Simulation summary

We ran r2SCAN+D3(BJ) on ScSb$_{3}$SeTe$_{5}$ (Pm) and found that its formation energy is -0.50 eV/atom.
We ran r2SCAN on LaRu2B2 (Fddd) and found that its formation energy is -0.60 eV/atom.
We ran OFR2 on Mg4TaVAs6 (Cm) (remark: doubtful: it includes the strain energy of another functional's geometry) and found that its formation energy is -0.29 eV/atom.
We ran r2SCAN on Mg$_{2}$ScWS$_{3}$O$_{3}$ (P1) and found that its formation energy is -1.99 eV/atom.
We ran PET-OMAD-S (machine-learned potential) on Ti$_{3}$GaAl$_{2}$ (Cmmm) and found that its formation energy is -0.45 eV/atom.
We ran r2SCAN+D3(BJ)-ATM on Fr2Na3Br5 (C2/m) (remark: doubtful: it includes the strain energy of another functional's geometry) and found that its formation energy is -1.99 eV/atom.
When Ti$_{7}$GaN$_{2}$ (Fm$\bar{3}$m) is calculated with MS1, the formation energy is -0.89 eV/atom.
When Nb3Ir (Pm-3n) is calculated with vdW-DF2 (remark: doubtful: it includes the strain energy of another functional's geometry), the formation energy is -0.35 eV/atom.